DFT results

With DFT (LDA), we obtain for ordered PbZr₀.₅Ti₀.₅O₃ (No. 99) (-1.5% biaxial strain in the (001) plane) a volume of 13.0 Å³/atom.